crystal & case & method & remark & min. Br-La bond length (to surface) [angstrom] & d$_{max}$(Br–La) to the surface [angstrom] & H···A contact length of the accepted hydrogen bond (D = O) [angstrom] & height h above the top non-H atom of the adsorbate-free slab [angstrom] \\
\hline
bare h-La$_{2}$O$_{3}$(0001) & Br atom (bonded to 2 La of the surface; accepting an H bond from O) of reacted HBr (split into Br (on La) and H (on O)), adsorbate coverage of 0.83 per nm² & r2SCAN+rVV10 & other products may be lower & 3.15 & 3.19 & 2.57 & 1.9 \\